DFT results

Crystal & Space group & System & Theory & Remark & Substitution energy [eV] \\
\hline
Ti2NbAl3 & Cmmm & Zn substituting for Al (next to 4 Al, 2 Nb and 6 Ti), 1 in 18 & HSE & - & 0.57 \\
Sn$_3$Ge$_5$SeTe$_7$ & P1 & sulfur on the tellurium site (STe) (site 2 of 7), sublattice concentration 1/14 & HSE & doubtful: it includes the strain energy of another functional's geometry & -0.04 \\
tricopper silicide & C2/m & indium on the silicon site (InSi), sublattice concentration 1/8 & HSE & - & 0.10 \\
ruthenium dioxide & Pa$\bar{3}$ & vanadium on the ruthenium site, sublattice concentration 1/8 & GGA-PBEsol & - & -3.17 \\
rhombohedral lanthanum gallate & - & chromium on the gallium site (CrGa), sublattice concentration 1/8 & HSE & - & -1.25 \\
Pt$_2$TiZrSi$_2$ & Pmc2$_1$ & copper on the platinum site (CuPt) (next to 2 Pt, 4 Si, 4 Ti and 2 Zr), sublattice concentration 1/8 & DFT-LDA & doubtful: it includes the strain energy of another functional's geometry & 1.55 \\
magnesium orthosilicate & P$\bar{3}$m1 & rhenium on the magnesium site (ReMg) (site 1 of 2), sublattice concentration 1/8 & r²SCAN & - & 8.27 \\
palladium silicide & P31m & magnesium on the palladium site (MgPd) (4-fold site), sublattice concentration 1/18 & GGA-PBEsol & - & 1.11 \\
chalcopyrite magnesium silicon phosphide & I$\bar{4}$2d & tantalum on the magnesium site (TaMg), sublattice concentration 1/10 & GGA-PBEsol & - & 2.93 \\
stannite SnHgCu$_2$Te$_4$ & - & chromium on the mercury site (CrHg), sublattice concentration 1/4 & GGA-PBEsol & doubtful: it includes the strain energy of another functional's geometry & 1.06 \\
In$_2$LaKCl$_6$ & R3 & sulfur on the chlorine site (SCl) (site 2 of 2), sublattice concentration 1/18 & HSE & doubtful: it includes the strain energy of another functional's geometry & 2.11 \\
Ti3Sn & Pm-3m & Ga substituting for Sn, 1 in 8 & GGA-PBEsol & - & -0.06 \\
GaSnF$_5$ & C2/c & bismuth on the tin site (BiSn), sublattice concentration 1/4 & r²SCAN & doubtful: it includes the strain energy of another functional's geometry & 1.19 \\
Pd$_2$Ca$_3$ & R$\bar{3}$ & hafnium on the calcium site (HfCa) (14-fold site), sublattice concentration 1/18 & GGA-PBEsol & - & 0.17 \\
In6GaP3As4 & R3m & Te substituting for As (site 4 of 4), 1 in 16 & HSE & doubtful & 0.80 \\
Na3InP2 & P21/c & Sn substituting for In (site 1 of 2), 1 in 8 & rSCAN & doubtful: it includes the strain energy of another functional's geometry & 1.04 \\